Computed values

dissociative electron attachment to gas-phase Nb(OH) giving OH⁻ and Nb by r2SCAN-D4//ωB97X-D3(BJ) (remark: not checked against measurements) -> thermochemical reaction threshold ΔE(0 K) 3.03 eV
CH2C(O)CHCHCH* dissociation to CH2C(O)CHCCH* + H* at the (110) surface of molybdenum by r2SCAN+rVV10//rev-vdW-DF2 (remark: not checked against measurements) -> reaction energy E_rxn, non-interacting separate adsorbates -0.49 eV